Computed values

a-Al$_2$O$_3$ with 7.2 OH/nm², reaction O-H* + HfCl4 → O-HfCl3* + HCl (first ligand exchange), A = 1.11 nm² per surface cell
functional: transition-state theory on RPBE//r2SCAN+rVV10
remark: r2SCAN+rVV10 missed its lab check on barriers; one patch of a glass that a learned potential made; other bonds change too; the products lie above the transition state; the saddle may be that of another motion
log10 of the surface reaction rate constant in s⁻¹, starting from the adsorbed state, at 100 °C: 7.2
log10 of the surface reaction rate constant in s⁻¹, starting from the adsorbed state, at 200 °C: 8.8
log10 of the surface reaction rate constant in s⁻¹, starting from the adsorbed state, at 300 °C: 9.9
log10 of the surface reaction rate constant in s⁻¹, starting from the adsorbed state, at 400 °C: 10.6